According to rVV10, a 2D form of SnZrS4 has an electron affinity of 6.43 eV.
At the SevenNet-l3i5 (machine-learned potential) level, Nb3SrBa2O9 (space group P4/mmm, #123) (remark: without LO-TO splitting) shows a top optical phonon of 549 cm-1.